Simulation summary

Compound; Space group; System; Theory; Electron affinity χ [eV]; lab value
ordered Si0.5Ge0.5; R3m; (11-20) slab, film thickness: 13.9 Å, termination: H; HSE06@PBE; 3.42; -
alpha-SnS; Pnma; (010) slab, d_slab = 8.1 Å; PBE; 4.01; SnS (Pnma): electron affinity 3.65 eV (single crystal, 300 K, XPS and IPES)